We ran derived from r2SCAN and from AFQMC on cohesion (with the RPA's size correction) on orthorhombic BeScON (space group Pca21) and found that its AFQMC cohesive energy density is 0.659 eV/Å³.
When bridgmanite (MgSiO3) (space group Pnma) is calculated with derived from r2SCAN and from AFQMC on cohesion (with the RPA's size correction), the AFQMC cohesive energy density is 0.718 eV/Å³.
We ran derived from r2SCAN and from AFQMC on cohesion (with the RPA's size correction) on Li2B3O4N (space group Pm) and found that its AFQMC cohesive energy density is 0.884 eV/Å³.
When chalcopyrite BeCN2 (space group I-42d) is calculated with derived from r2SCAN and from AFQMC on cohesion (with the RPA's size correction), the AFQMC cohesive energy density is 0.930 eV/Å³.
We ran derived from r2SCAN and from AFQMC on cohesion (with the RPA's size correction) on rhombohedral MgCN2 (magnesium cyanamide) (space group R-3m) and found that its AFQMC cohesive energy density is 0.497 eV/Å³.
We ran derived from r2SCAN and from AFQMC on cohesion (with the RPA's size correction) on wurtzite beryllia (space group P63mc) and found that its AFQMC cohesive energy density is 0.905 eV/Å³.